With rev-vdW-DF2//r2SCAN+rVV10, we obtain for the reaction Si-H* + MoO2Cl2 → Si-(MoO2Cl2·H)* on Si(100)-(2×1) with two H per dimer, one on each dimer atom (1.18 nm² of surface per supercell) (remark: r2SCAN+rVV10 missed its lab check on barriers; a lower, reacted state exists) an E$_{a}$ from the adsorbed state of 0.64 eV.
Calculations on the reaction HfCp2Me2 → Hf(C5H5)Me2* + C5H5* (HfCp2Me2 = bis(cyclopentadienyl)dimethylhafnium) on clean Cu(111) (0.88 nm² of surface per supercell) with optB88-vdW//r2SCAN+rVV10 (remark: r2SCAN+rVV10 missed its lab check on barriers; crowded by its periodic images) yield an E$_{a}$ from the adsorbed state of 1.41 eV and an E$_{TS}$ relative to the separated reactants of 0.55 eV.
Calculations on the reaction Cl* + H* → HCl(g) (recombinative desorption) at neighbouring atoms of two dimers in one row (Ge-Cl and Ge-H) on otherwise clean Si(001)-(2×1) with all first-layer atoms being Ge (slab model with a 2.36 nm² lateral cell) with RPBE//r2SCAN+rVV10 (remark: r2SCAN+rVV10 missed its lab check on barriers) yield an activation energy barrier (E$_{a}$) of 1.13 eV, a reverse activation energy from the adsorbed products of 0.01 eV and an overall reaction barrier, maximum energy rise from any state to a subsequent state, including product desorption of 1.14 eV.
With rev-vdW-DF2//r2SCAN+rVV10, we obtain for the reaction N-Hf(NH2)(NMe2)2* + NH3 → N-Hf(NH2)2(NMe2)* + HNMe2 (co-reactant's ligand exchange; following N-H* + Hf(NMe2)4 → N-Hf(NMe2)3* + HNMe2 and then N-Hf(NMe2)3* + NH3 → N-Hf(NH2)(NMe2)2* + HNMe2; the grafted Hf is bonded to one NH and one NH2 of the surface) on beta-Si$_{3}$N$_{4}$ (0001) surface, 6.0 NH$_{2}$/nm² + 6.0 NH/nm² (slab model with a 1.50 nm² lateral cell) (remark: r2SCAN+rVV10 missed its lab check on barriers) an activation barrier from the adsorbed state of 0.74 eV, an E$_{TS}$ relative to separated reactants of 0.22 eV, a reverse activation energy from the adsorbed products of 0.36 eV and an overall reaction barrier, maximum energy rise from any state to a subsequent state, including product desorption of 0.78 eV.
Calculations on the reaction Si-O + HCl → Si-Cl + H-O of one molecule with one Si-O bond in OSG (SiCOH) with two methyl groups per three Si atoms (modeled as Si$_{27}$C$_{18}$O$_{45}$H$_{54}$) (for the bond with the lowest-energy transition state found) with rev-vdW-DF2 on r2SCAN+rVV10 geometries (remark: barely checked against measurements; the glass is a bond-switching model; probably about 0.2 eV too low, to judge by coupled cluster on molecules) yield an activation energy relative to the molecule's lowest-energy state next to the bond of 0.89 eV.
With ωB97M-V//r2SCAN+rVV10 with a CCSD(T) cluster correction, we obtain for the etch step (*O)2SiF(OH) + H2O(g) → (*O)SiF(OH)2 + *OH (H2O breaking the Si-O back bond) on OH-terminated a-SiO$_{2}$, 4.1 OH/nm² (one Si at the site coordinated before the step to F at 1.59 Å and O at 1.59, 1.61 and 1.63 Å, 1.45 nm² simulation cell) (remark: r2SCAN+rVV10 missed its lab check on barriers; one patch of a glass that a learned potential made; one site of one small amorphous model; the reference surface relaxed to a lower form; the surface is metastable, as it has a lower form) an intrinsic activation energy (relative to the adsorbed reactant) of 1.57 eV, a transition state energy with respect to the separated reactants of 0.83 eV and a backward reaction barrier of 0.91 eV.
Calculations on the reaction AlMe3 → AlMe2* + Me* (AlMe3 = trimethylaluminium) on bare Mo(110) (1.12 nm² cell) with optB88-vdW//r2SCAN+rVV10 (remark: r2SCAN+rVV10 missed its lab check on barriers; a lower path may exist; a lower, reacted state exists) yield an E$_{a}$ from the adsorbed state of 0.03 eV.
Calculations on the etch step *IrBr2 + *Br → IrBr3(g) (the Ir is an adatom, and takes Br from the terrace) on Ir(111) with 1.0 Br per nm² on its terrace (1.02 nm² cell) with rev-vdW-DF2//r2SCAN+rVV10 (remark: not checked against measurements; a higher saddle may lie on the way) yield a forward activation energy of 0.20 eV.
With rev-vdW-DF2//r2SCAN+rVV10, we obtain for the reaction MoO2Cl* → MoO2* + Cl* (further dissociation; following MoO2Cl2 → MoO2Cl* + Cl*; the grafted Mo is bonded to three Rh of the surface) on clean Rh(111) (slab model with a 0.99 nm² lateral cell) (remark: not checked against measurements; its electronic state is in doubt; r2SCAN+rVV10's magnetism here may be an artefact) an activation energy barrier (E$_{a}$) of 0.52 eV and a backward reaction barrier of 0.05 eV.
With RPBE//r2SCAN+rVV10, we obtain for the reaction SiH2(g) + H* → SiH3* (insertion in a surface bond) at a surface Si atom at a step's edge on 4H-SiC(000$\bar{1}$) with bilayer steps and an adsorbed H layer (slab model with a 2.62 nm² lateral cell) (remark: not checked against measurements) an activation barrier from the adsorbed state of 0.24 eV and a backward reaction barrier of 1.56 eV.
With r2SCAN+rVV10, we obtain for the reaction O-Ta(NtBu)(NEt2)2* + H2O → O-Ta(NtBu)(NEt2)(OH)* + HNEt2 (co-reactant's ligand exchange; following O-H* + Ta(NtBu)(NEt2)3 → O-Ta(NtBu)(NEt2)2* + HNEt2; the grafted Ta is bonded to two O of the surface) on OH-covered a-InGaZnO$_{4}$ with 6.9 OH nm⁻² (slab model with a 1.16 nm² lateral cell) (remark: this method missed its lab check on barriers; a higher saddle may lie on the way; one patch of a glass that a learned potential made; the reference surface relaxed to a lower form) an activation barrier from the adsorbed state of 0.85 eV, an E$_{TS}$ relative to separated reactants of -0.16 eV and a reverse activation energy from the adsorbed products of 0.67 eV.
Calculations on the reaction Si-O + HF → Si-F + H-O of one molecule with one Si-O bond in MgSiO$_{3}$ with an amorphous structure (at one 1.59 Å bond of the attacked SiO4 unit, selected for low transition-state energy, the leaving O bound to 1 Si and 2 Mg at 90° and 135° from the bond) with PBE0-D3(BJ) on r2SCAN+rVV10 geometries (remark: barely checked against measurements; a learned potential made the glass; other bonds change too; probably about 0.2 eV too low, to judge by coupled cluster on molecules; the search is unsure in glasses with a metal; the highest of 2 saddles; includes the molecule's move from another atom, where it may react more easily; the attacked bond doesn't fully break) yield an activation energy relative to the molecule's lowest-energy state next to the bond of 0.77 eV.